DFT results

| compound | space group | case | functional | remark | result |
|---|---|---|---|---|---|
| cubic TaHf3O | Pm-3m | +4.5% uniaxial strain along [110] | HSE06 | - | lowest optical phonon at the zone centre (negative if imaginary) 90.06 cm⁻¹ |
| ZrMo2SiC4 | P3m1 | - | PBEsol | - | lowest optical phonon at the zone centre (negative if imaginary) 83.32 cm⁻¹ |
| GePb2Te3 | P-3m1 | at 2 GPa | CAM-B3LYP | - | lowest optical phonon at the zone centre (negative if imaginary) -94.63 cm⁻¹ |
| tetragonal Pd3Fe | I4/mmm | - | r²SCAN | - | lowest optical phonon at the zone centre (negative if imaginary) 137.4 cm⁻¹ |
| cubic GaPd2Mn | Fm-3m | - | PET-OMat-S (machine-learned potential) | - | lowest optical phonon at the zone centre (negative if imaginary) 109.9 cm⁻¹ |
| monoclinic La3SbBiAs | C2/c | at 1 GPa | PBEsol | - | lowest optical phonon at the zone centre (negative if imaginary) 62.61 cm⁻¹ |
| orthorhombic Ni6CuNb | Cmmm | at 8 GPa | PET-OMat-S (machine-learned potential) | - | lowest optical phonon at the zone centre (negative if imaginary) 101.6 cm⁻¹ |
| tetragonal ZnAu2Ni | P4/mmm | - | MACE-MPA-0 (machine-learned potential) | - | lowest optical phonon at the zone centre (negative if imaginary) 63.34 cm⁻¹ |
| rhombohedral GaAl3P2Bi2 | R3m | - | r²SCAN | - | lowest optical phonon at the zone centre (negative if imaginary) 31.25 cm⁻¹ |
| TiPtAu | P4/nmm | - | MACE-MPA-0 (machine-learned potential) | - | lowest optical phonon at the zone centre (negative if imaginary) 66.36 cm⁻¹ |
| NaSbO2 | C2/c | - | r²SCAN | - | lowest optical phonon at the zone centre (negative if imaginary) 56.94 cm⁻¹; mean electronic relative permittivity 4.082; long-wavelength refractive index (mean over directions) 2.020 |
| rhombohedral Mo2O3 | R-3c | +0.5% uniaxial strain along [11-20] | PET-MAD-S 1.6 (machine-learned potential) | - | lowest optical phonon at the zone centre (negative if imaginary) 197.7 cm⁻¹ |
| tetragonal CdZn2BeTe4 | P-42m | on the lattice of BeMgZn2Te4 | PBEsol | - | lowest optical phonon at the zone centre (negative if imaginary) 44.90 cm⁻¹ |
| rhombohedral CoNiO2 | R-3m | +3.6% biaxial strain in the (0001) plane | rigid-ion Morse (force field) | - | lowest optical phonon at the zone centre (negative if imaginary) -154.0 cm⁻¹ |
| orthorhombic Al4NiPt2Rh | Cmmm | - | PBEsol | - | lowest optical phonon at the zone centre (negative if imaginary) 70.25 cm⁻¹ |
| MgHfO3 | C2/m | - | r2SCAN+D3(BJ) | - | lowest optical phonon at the zone centre (negative if imaginary) 60.86 cm⁻¹; mean electronic relative permittivity 3.609; long-wavelength refractive index (mean over directions) 1.900 |
| cubic ZnRa2SeO6 | Fm-3m | on the lattice of Ra2ZnTeO6 | PET-MAD-S 1.6 (machine-learned potential) | - | lowest optical phonon at the zone centre (negative if imaginary) -68.03 cm⁻¹ |
| tetragonal IrCs2ClBr5 | I4mm | - | r²SCAN | - | lowest optical phonon at the zone centre (negative if imaginary) -86.22 cm⁻¹ |
| rhombohedral AlB3N3P | R3m | - | GFN1-xTB (tight binding) | - | lowest optical phonon at the zone centre (negative if imaginary) 135.3 cm⁻¹ |
| cubic SnPd2Cu | Fm-3m | - | BEEF-vdW | - | lowest optical phonon at the zone centre (negative if imaginary) 116.2 cm⁻¹ |
| MnRh | Pm-3m | +2.4% biaxial strain in the (110) plane, other dimensions held | r²SCAN | - | lowest optical phonon at the zone centre (negative if imaginary) 203.8 cm⁻¹ |
| InBi | P4/nmm | - | vdW-DF3-opt1 | - | lowest optical phonon at the zone centre (negative if imaginary) 39.39 cm⁻¹ |
| orthorhombic CaCs2S2 | Ibam | - | r²SCAN | - | lowest optical phonon at the zone centre (negative if imaginary) 27.88 cm⁻¹; mean electronic relative permittivity 3.305; long-wavelength refractive index (mean over directions) 1.818 |
| rhombohedral Ti2HfSe6 | R-3 | - | rVV10 | - | lowest optical phonon at the zone centre (negative if imaginary) 63.39 cm⁻¹ |
| tetragonal In4AsPSb2 | I-4 | +2% uniaxial strain along [001] | PBEsol | - | lowest optical phonon at the zone centre (negative if imaginary) 43.93 cm⁻¹ |
| Zr3VN2 | Amm2 | - | PET-MAD-S 1.6 (machine-learned potential) | - | lowest optical phonon at the zone centre (negative if imaginary) -45.80 cm⁻¹ |
| L12 Rh3Sc | - | on the lattice of TaRh3 | PET-OMat-S (machine-learned potential) | - | lowest optical phonon at the zone centre (negative if imaginary) 154.4 cm⁻¹ |
| orthorhombic CuTi | Pmma | - | r²SCAN | doubtful: it relaxed to a cell whose proportions differ from the given one's by over 8% | lowest optical phonon at the zone centre (negative if imaginary) 102.0 cm⁻¹ |
| rhombohedral IrCdF6 | R-3 | - | SevenNet-l3i5 (machine-learned potential) | - | lowest optical phonon at the zone centre (negative if imaginary) 79.17 cm⁻¹ |
| Ag4CaP2 | R-3m | - | PBEsol | - | lowest optical phonon at the zone centre (negative if imaginary) 61.77 cm⁻¹ |
| orthorhombic Al2In3P3As2 | Imm2 | - | PBEsol | - | lowest optical phonon at the zone centre (negative if imaginary) 49.96 cm⁻¹ |
| tetragonal ScLuO2S | P4mm | - | PBEsol | - | lowest optical phonon at the zone centre (negative if imaginary) 120.2 cm⁻¹; mean electronic relative permittivity 5.126; mean lattice thermal conductivity at 300 K 8.940 W/(m K); lattice thermal conductivity across the c axis at 300 K 9.965 W/(m K); mean lattice thermal conductivity at 300 K with a single isotope of each element 8.953 W/(m K); long-wavelength refractive index (mean over directions) 2.264 |